Crystal, Case, Method, Remark, Result
amorphous Al2O3 with 7.2 OH per nm², "tris(acetylacetonato)ruthenium adsorbed, 2.22 nm² cell", transition-state theory on r2SCAN+rVV10, "not checked against measurements; a lower, reacted state exists; one patch of a glass that a learned potential made; the slab has a lower form", "Arrhenius activation energy for molecular desorption (250 °C) 1.48 eV; log₁₀ of the Arrhenius prefactor for desorption of the intact molecule, in s⁻¹, at 250 °C 21.6; 150 °C rate constant for desorption as the intact molecule, as log10(k/s⁻¹) 4.0; 250 °C rate constant for desorption as the intact molecule, as log10(k/s⁻¹) 7.3; 350 °C rate constant for desorption as the intact molecule, as log10(k/s⁻¹) 9.6; 450 °C rate constant for desorption as the intact molecule, as log10(k/s⁻¹) 11.2"
disordered RuO₂ on Ru(0001) with an OH density of 3.8 nm⁻² (ruthenium native-oxide model), "reaction O-H* + Ru(EtCp)2 → O-Ru(EtCp)* + EtCpH (Ru(EtCp)2 = bis(ethylcyclopentadienyl)ruthenium), 1.57 nm² cell", r2SCAN+rVV10, one patch of a glass that a learned potential made, dTS(H–C) of the bond formed in the reaction 1.37 angstrom; dTS(Ru–O) of the bond formed in the reaction 2.11 angstrom; dTS(O–H) of the bond cleaved in the reaction 1.25 angstrom; TS imaginary frequency (lower bound) 1345 cm^-1
clean (111) facet of Cu, "tricarbonyl(1,3-cyclohexadiene)ruthenium adsorbed on a full inhibitor layer of acetic acid (bound by AcOH → C2H3O2* + ½ H2; 6.7 per nm²), less one molecule per cell,, 1.48 nm² cell, gas at 10 Pa", transition-state theory on r2SCAN+rVV10, not checked against measurements; with estimated vibrations, "log10(θ) at adsorption-desorption equilibrium for the intact molecule, 250 °C, reactions ignored -8.4"
"β-Si3N4(0001) with 6.0 OH and 6.0 NH per nm², carrying the product of Ru(chd)(CO)3 → Ru(chd)(CO)2* + CO", "H2 adsorbed, 1.50 nm² cell", r2SCAN+rVV10, the reference surface relaxed to a lower form; the slab has a lower form, closest-contact distance r_min from adsorbate H to surface H 2.35 angstrom; Bader net charge of the adsorbate 0.01 e
bare TiN(100), "reaction MoCl5 → MoCl4* + Cl* at a full inhibitor layer of benzoic acid (bound by PhCOOH → C7H5O2* + ½ H2; 5.6 per nm²), 1.78 nm² cell, gas at 10 Pa", transition-state theory on rev-vdW-DF2//r2SCAN+rVV10, "not checked against measurements; a surface atom is drawn up, over an unknown barrier; each molecule is taken to wait as the bound ion; from a constrained structure, not a true saddle; the adsorbed precursor is ionized, so this holds only at about one per cell; the final products' energy is unknown; with estimated vibrations", "log10 of net reaction events per site per second at 250 °C, disregarding competing reactions -50.2; log10 of net reaction events per site per second at 400 °C, disregarding competing reactions -38.1; log10 of net reaction events per site per second at 550 °C, disregarding competing reactions -31.6"
bare W(110) versus amorphous HfO2 with 6.7 F per nm², "initial uptake of tetrakis(dimethylamido)hafnium with no inhibitor, precursor at 10 Pa", transition-state theory on optB88-vdW//r2SCAN+rVV10 (no better than guessing on published processes), "r2SCAN+rVV10 missed its lab check on sticking probabilities; first steps on ideal surfaces, not a film's selectivity; one patch of a glass that a learned potential made; the slab has a lower form; this approach missed its lab check on selectivity; uptake on W(110) may be too high; uptake on fluorinated HfO2 may be too high", log10(r(W(110))/r(fluorinated HfO₂)) at 150 °C 0.0; log10(r(W(110))/r(fluorinated HfO₂)) at 250 °C 0.0; log10(r(W(110))/r(fluorinated HfO₂)) at 350 °C 0.1
m-HfO₂(1̄11) with surface chlorine in both bridging (6.9 nm⁻²) and terminal (2.3 nm⁻²) positions, "tetrakis(tert-butoxo)hafnium adsorbed, 1.31 nm² cell", ωB97M-V//r2SCAN+rVV10, not checked against measurements; includes the strain of a crowded layer, non-dissociative adsorption energy (negative if bound) -1.15 eV
amorphous SiO₂ with 4.1 OH per 100 Å² of surface, "H2O adsorbed on a full inhibitor layer of butyltrihydroxysilane (bound by Si(nBu)(OH)3 + H* → SiC4H11O2* + H2O; 2.8 per nm²), 1.45 nm² cell", ωB97M-V//r2SCAN+rVV10, r2SCAN+rVV10 missed its lab check on layers' densities and losses; one patch of a glass that a learned potential made; the slab has a lower form, non-dissociative adsorption energy (negative if bound) -0.79 eV
bare Ru(0001), "reaction Ru(tmm)(CO)3 → C7H5O3Ru* + H* (by C-H scission; Ru(tmm)(CO)3 = tricarbonyl(trimethylenemethane)ruthenium) at a full inhibitor layer of imidazole (bound by imidazole → C3H3N2* + ½ H2; 4.4 per nm²), 1.57 nm² cell", r2SCAN+rVV10, "the inhibitors move aside, over an unknown barrier", C–H distance between the reacting atoms in the transition state 1.55 angstrom; H–Ru distance between the reacting atoms in the transition state 3.09 angstrom; C–Ru distance between the reacting atoms in the transition state 3.27 angstrom
"clean NiSi(010) facet (space group No. 62 in the Pnma setting, shortest lattice vector b)", "reaction [C4H9S]* + Ru(EtCp)2 → EtCp* + [C4H9S]Ru(EtCp) (Ru(EtCp)2 = bis(ethylcyclopentadienyl)ruthenium) at a full inhibitor layer of butanethiol (bound by BuSH → C4H9S* + H*; 4.4 per nm²), less one molecule per cell,, 1.13 nm² cell", r2SCAN+rVV10, not checked against measurements; the reference layer relaxed to a lower form; the slab has a lower form, energy of the separated products relative to the separated reactants 2.40 eV
"amorphous WO3 with 4.1 OH per nm² (a model of tungsten's native oxide), carrying the product of O-H* + RuCpEt(CO)2 → O-Ru(C5H5)(CO)2* + C2H6", "reaction Ru(C5H5)(CO)2* + H2 → RuH(C5H5)(CO)2* + H* (with that H on an atom that held the fragment, and then RuC7H6O2 leaves to the gas), 1.46 nm² cell, gas at 10 Pa", transition-state theory on rev-vdW-DF2//r2SCAN+rVV10, not checked against measurements; one patch of a glass that a learned potential made; the precursor's own reaction is doubtful, "Arrhenius activation energy at 250 °C, relative to the adsorbed state 1.15 eV; log10 of the forward rate constant from the adsorbed state (s⁻¹) at 250 °C 1.3; common logarithm of the rate coefficient for the reverse process (per second) at 250 °C 3.0; Ea for desorption of the gaseous product (Arrhenius, 250 °C) 0.66 eV; lg(k_des/s⁻¹) for gaseous product desorption, T = 250 °C 11.6; log10 of the reactive sticking probability at 250 °C -12.1"
distorted bare cubic TaN(100) surface, "reaction HfCl4 → HfCl3* + Cl* at a full inhibitor layer of aniline (bound by aniline → C6H6N* + ½ H2; 3.9 per nm²), less one molecule per cell,, 1.54 nm² cell, gas at 10 Pa", transition-state theory on optB88-vdW//r2SCAN+rVV10, not checked against measurements; its electronic state is in doubt; the ideal slab's distortion is peculiar to this cell; with estimated vibrations, "Arrhenius activation energy at 250 °C, relative to the adsorbed state 0.88 eV; log10 of the forward rate constant from the adsorbed state (s⁻¹) at 250 °C 4.6; common logarithm of the rate coefficient for the reverse process (per second) at 250 °C 4.7; log10(r_fwd / s⁻¹) per site at 250 °C, reverse reaction neglected 4.0"
clean (110) facet of W, "reaction C4H11Si* → C4H9* + H2Si* at a full inhibitor layer of butylsilane (bound by SiH3(nBu) → SiC4H11* + ½ H2; 4.7 per nm²), 1.48 nm² cell", transition-state theory on optB88-vdW//r2SCAN+rVV10, r2SCAN+rVV10 missed its lab check on layers' densities and losses; a higher saddle may lie on the way; with estimated vibrations, "Arrhenius activation energy of the forward reaction at 250 °C 2.04 eV; lg(k_forward/s⁻¹) at 250 °C -6.2; log10(r_fwd / s⁻¹) per site at 250 °C, reverse reaction neglected -6.2"
clean (110) facet of Mo, "reaction AlCl3 → AlCl* + Cl* + Cl* (in which further bonds part too), 1.12 nm² cell", rev-vdW-DF2//r2SCAN+rVV10, not checked against measurements; other bonds change too, reaction energy from the separated reactants to the adsorbed products -3.55 eV
wurtzite CoO(0001) with 5.7 bridging OH per nm² (a model of native cobalt oxide), "full inhibitor layer of trimethoxy(propyl)silane (bound by Si(nPr)(OMe)3 + H* → SiC5H13O2* + CH4O), 1.40 nm² cell, 2.8 molecules per nm²", r2SCAN+rVV10, -, mean Si–O bond distance between adsorbate and surface 1.58 angstrom; mean O–Co bond distance between adsorbate and surface 2.07 angstrom; mean Bader charge summed over the atoms of a molecule's largest adsorbed fragment 0.82 e; dipole moment change per cell with respect to the uninhibited surface (positive end outward = positive) 0.56 e Å
bare NiAl(110), "reaction MoCl5 → MoCl4* + Cl* at a full inhibitor layer of butanethiol (bound by BuSH → C4H9S* + ½ H2; 6.5 per nm²), 0.92 nm² cell", rev-vdW-DF2//r2SCAN+rVV10, "not checked against measurements; a higher saddle may lie on the way; a surface atom is drawn up, over an unknown barrier; an unconfirmed saddle; the inhibitors move aside, over an unknown barrier", apparent barrier (transition state vs. separated reactants) 0.90 eV
"amorphous MoO₃ slab with a surface OH density of 4.1 per nm², modeling the native oxide on molybdenum", "reaction O-H* + HfCl4 → O-HfCl3* + HCl at a full inhibitor layer of pyridine (bound by pyridine → C5H4N* + H*; 2.0 per nm²), less one molecule per cell,, 1.46 nm² cell", r2SCAN+rVV10, not checked against measurements; one patch of a glass that a learned potential made, energy of the separated products relative to the separated reactants -0.88 eV
Ge(100) (2×1) reconstructed surface with every dimer atom capped by one H, "reaction MoCl5 → MoCl4* + Cl*, 1.28 nm² cell, gas at 10 Pa", transition-state theory on optB88-vdW//r2SCAN+rVV10, "r2SCAN+rVV10 missed its lab check on sticking probabilities; a lower path may exist; an electron probably moves on adsorption; the product can fall back, so it assumes a further step that takes 1 s; with estimated vibrations", "log10 of net reaction events per site per second at 150 °C, disregarding competing reactions -1.0; log10 of net reaction events per site per second at 250 °C, disregarding competing reactions -2.6; log10 of net reaction events per site per second at 350 °C, disregarding competing reactions -4.3; log10 of net reaction events per site per second at 450 °C, disregarding competing reactions -5.5"
"Si(100)-(2×1), with one NH2 and one H on each dimer, and every NH2 on the same side of the row", "reaction N-H* + HfCl4 → N-HfCl3* + HCl, 1.18 nm² cell", HSE06-D3(BJ)//r2SCAN+rVV10, not checked against measurements, energy of the separated products relative to the separated reactants 0.28 eV
a-Ta₂O₅ (4.7 OH nm⁻²) bearing Mo(cht)(CO)₂* from Mo(cht)(CO)₃ → Mo(cht)(CO)₂* + CO, "H2 adsorbed, 1.27 nm² cell", ωB97M-V//r2SCAN+rVV10, not checked against measurements; one patch of a glass that a learned potential made; the slab has a lower form, non-dissociative adsorption energy (negative if bound) -0.16 eV